compound & space group & case & functional & Bader charge of the Ba atom (defect charge -1) [e] \\
\hline
rhombohedral Bi2Te3 & R-3m & Ba on Bi's site & r²SCAN+rVV10 & 1.35 \\